1. Y4GeBiTe2 (P2/m): BEEF-vdW density of states within about 0.4 eV of the Fermi level 0.317 states/eV per atom
2. CaZnSi (P63/mmc), Cu substituting for Zn, 1 in 8: r²SCAN lattice constant a 4.171 Å, lattice constant c 8.337 Å, mean distance from the doped site to its 3 nearest neighbours 2.360 Å, change in volume per atom -0.526 %
3. TiIrO4 (I41md), (110) surface, 4.6 Å film: SevenNet-0 (machine-learned potential) surface energy 0.82 J/m2
4. MoPd2Au2 (P-3m1): vdW-DF3-opt2 density of states within about 0.2 eV of the Fermi level 0.776 states/eV per atom
5. wurtz-stannite MgCu<sub>2</sub>SiSe<sub>4</sub>, silicon-site platinum, substitution level 1/4: MACE-MPA-0 (machine-learned potential) substitution energy 1.77 eV
6. Ge3Si7 (I-4m2): r²SCAN calculated widest gap near the Fermi level 0.602 eV, calculated gap between filled and empty levels 0.602 eV; vs experiment: Si0.70Ge0.30 (alloy, amorphous): optical gap 1.5 eV (film, hydrogenated (a-Si1-xGex:H))
7. rhombohedral Hf<sub>3</sub>S<sub>3</sub>Se<sub>2</sub>Te (R3), 2D sheet, 2L: HSE06+D3 calculated smallest direct gap 2.026 eV
8. orthorhombic In<sub>2</sub>Sn<sub>5</sub> (Immm): r²SCAN formation energy 0.17 eV/atom
9. rhombohedral Hf<sub>3</sub>ZrC<sub>2</sub>N<sub>2</sub>(11-20) surface (R3m), 8.1 Å thick layer: PET-OMAD-S (machine-learned potential) surface energy 3.29 J/m2
10. tetragonal Sc<sub>10</sub>Ag<sub>8</sub>TlCd (I4/mmm): PET-MAD-S 1.6 (machine-learned potential) volume 20.5 Å³/atom
11. monoclinic Yb<sub>3</sub>Cu<sub>4</sub>Si<sub>4</sub> (C2/m), silicon-site aluminum (6-fold site), substitution level 1/12: MACE-MPA-0 (machine-learned potential) substitution energy 0.29 eV
12. monoclinic Ni<sub>3</sub>Ge<sub>4</sub>(001) surface (C2/m), 4.7 Å thick layer: HSE06 calculated band gap 0.00 eV